Calculated properties

crystal  symmetry  case  theory  remark  result
tetragonal AgCu  P4/nmm, No. 129  (001) facet  r²SCAN  -  r²SCAN adsorption energy of H2O -0.26 eV; r²SCAN adsorption energy of NH3 -0.40 eV; r2SCAN adsorption energy difference (H2O minus NH3) 0.133 eV
tetragonal CdGa4Rh5  P4/mmm, No. 123  -  r²SCAN  -  heat of formation -0.7 eV atom⁻¹
tetragonal Co4GaMn3  I4/mmm, No. 139  (001) facet  RPBE  on the Co side of (001), next to Co and Mn  dissociation barrier of adsorbed N2 (RPBE) 1.00 eV; activation barrier E_a for dissociating gaseous N2 on the surface, calculated with the RPBE functional 0.53 eV; RPBE dissociative adsorption energy of N2 (adjacent fragments) -1.55 eV; RPBE transition-state energy for N2 dissociation 0.531 eV
cubic Cl6LiRb2Sb  Fm-3m, No. 225  -  r2SCAN+rVV10  -  heat of formation -1.8 eV atom⁻¹
orthorhombic MnPt6Zn5  Cmmm, No. 65  -  r²SCAN  -  net magnetic moment μ 0.0 μ_B/atom
Ni2Si3  P63/mmc  dilute Pd solute  r²SCAN  -  enthalpy of solution of Pd substituting for Ni -0.39 eV; heat of solution of palladium on the nickel sublattice at the solubility limit 0.61 eV; misfit volume of substitutional palladium on the nickel sublattice 7.4 Å^3; solute–vacancy binding energy of Pd substituting for Ni 0.22 eV
Ti3InC2  P63/mmc  dilute Ni solute  GGA-PBEsol  -  dissolution energy of nickel 0.60 eV; enthalpy of solution of Ni at saturation 1.16 eV; ΔV_rel(Ni) -7.1 Å^3
monoclinic BiLiO6Si2  C2/c, No. 15  (110) facet  r²SCAN  -  γ_surf 0.6 J/m²
orthorhombic O4Sr2Th  Pbam, No. 55  fluorine replacing oxygen (F(O))  the study of a defect (r2SCAN, against HSE06's band edges)  -  E_f(defect) at E_F = (E_V + E_C)/2 for the most favorable chemical potentials -0.97 eV
orthorhombic Al4GaSb5  Imm2, No. 44  -  r²SCAN  -  ρ 4.45 g cm⁻³; formation energy ΔE_cp relative to the most competing phases 2 meV atom⁻¹; crystal binding energy relative to isolated atoms 3.25 eV atom⁻¹
tetragonal NbO4Ru  I4_1md, No. 109  element: Ru  PBEsol+U+V (U and V by linear response)  -  maximum local magnetic moment (PBEsol+U+V) 0.60 Bohr magnetons
SnGe4O9  C2  -  HSE  -  net magnetic moment μ 0.0 μ_B/atom
orthorhombic AlNZr3  Cmcm, No. 63  (011) facet  r2SCAN+rVV10  -  vacuum work function 3.7 eV
monoclinic BiScSe3  P2_1/m, No. 11  -  HSE  -  calculated electronic band gap 1.5 eV
trigonal Au2Ca3Mg2P4  P-3m1, No. 164  -  HSE  -  cell volume per atom 21 Å³ per atom
trigonal CsNb6Te8  P-3, No. 147  -  r2SCAN+rVV10  -  ρ 7.48 g cm⁻³; formation energy ΔE_cp relative to the most competing phases 9 meV atom⁻¹; crystal binding energy relative to isolated atoms 4.74 eV atom⁻¹; density of states at the Fermi level 0.24 per eV per atom